Simulation summary

crystal & space group & theory & formation energy [eV/atom] \\
\hline
HfMoSi & P-62m & hybrid DFT (HSE06) & -0.67 \\
AlBaSrZn & R3m & DFT (r2SCAN) & -0.21 \\